Calculated properties

[SevenNet-0 (machine-learned potential)] Co5In intermetallic (P-62m) (remark: without LO-TO splitting): highest phonon wavenumber at q = 0 (without LO–TO splitting) = 261 cm-1
[hybrid DFT (HSE06)] SrTeF6 (C2/m): atomic volume = 22.7 Å³ per atom
[DFT (PBEsol)] SrMgAg (P4/nmm): formation enthalpy = -0.23 eV atom⁻¹
[DFT (PBEsol)] lanthanum gold sulfide (La3AuS6) (P-1), (001) in-plane biaxial strain of -3.6%: E_strained − E_unstrained = 20.34 meV atom⁻¹, average of the two in-plane principal stresses (tension taken as positive) = -3.673 GPa
[DFT (r2SCAN)] SrCa5P3At3 (Cm): static dielectric constant = 11.8
[DFT (PBEsol)] ordered Pb2CdSe2.5Te0.5 (P-3m1): atomic volume = 27.0 Å³ per atom
[DFT (r2SCAN)] Cd2AuZn3 intermetallic (R-3m): density of states within about 0.2 eV of the Fermi energy = 0.241 states/eV per atom, direction-averaged Drude plasma frequency = 6.861 eV, unscreened plasma energy in the basal plane = 7.274 eV, ω_p ∥ c = 5.950 eV, bulk resistivity × MFP, directional mean = 13.33 10⁻¹⁶ Ω m², resistivity–mean free path product in the basal plane = 12.14 10⁻¹⁶ Ω m²
[LDA+SOC] AuBiIn (F-43m): density of states within about 0.2 eV of the Fermi energy = 0.552 states/eV per atom
[DFT (PBEsol)] Ga2Al3P5 (I-4m2): atomic volume = 20.3 Å³ per atom
[DFT (r2SCAN)] iron boride (FeB2) (Pnma): longest B bond length in the first coordination shell = 2.216 Å
[DFT (LDA)] BaCd2O3 (P-3m1): formation enthalpy = -1.68 eV atom⁻¹
[r2SCAN+D3(BJ)] Cu2ZnBr4 (I-42m): frequency of the lowest Γ-point optical mode (negative values denote imaginary frequencies) = 51.45 cm-1, mean electronic dielectric constant ε_∞ = 4.278, mean long-wavelength refractive index = 2.068